First-principles data

We ran r2SCAN on La2NiGa (P21/m) and found that its density is 6.74 g/cm^3, its energy relative to competing phases is 14 meV/atom, its cohesive energy per atom is 4.31 eV atom⁻¹ and its electronic density of states at the Fermi level N(E_F) is 0.85 per eV per atom.

When ordered Cd0.5Zn0.5Te (I-42d) is calculated with r2SCAN, the computed bandgap energy is 1.42 eV.

When ordered CuGa0.5Al0.5S2 (I-4) is calculated with DD-r²SCANH with spin-orbit coupling, the computed bandgap energy is 2.84 eV.

When the Sc7SbS5(130) surface (Cmcm) is calculated with r2SCAN, the surface energy per unit area is 0.72 J m-2.

When YRhGa (Pnma) is calculated with r2SCAN, the bulk modulus B is 118 GPa.

We ran r²SCAN+rVV10 on CdZnSe2 (P-4m2) (remark: no self-trapped carrier was found) and found that its E_ST (hole) is 0.00 eV.

When the ScZr2Sb(201) surface (P4_2/mmc) is calculated with r²SCAN+rVV10, the vacuum work function is 3.76 eV.

We ran r²SCAN+rVV10 on MgIn2GeN4 (Pc) and found that its density is 5.91 g/cm^3, its energy relative to competing phases is 11 meV/atom and its cohesive energy per atom is 4.25 eV atom⁻¹.